Computed values

Compound, Symmetry, Case, Functional, Result
BaSr₂Co₃O₆, C2, -, r2SCAN, largest local spin magnetic moment μ_spin 2.456 μ_B
C₁₆H₂₄Cl₂N₂O₄, P-1, -1% isotropic strain within the (001) plane, HSE06+D3, computed direct band gap 2.594 eV; E(ε) − E(0) 0.066 meV/atom; average in-plane stress (tensile positive) -0.223 GPa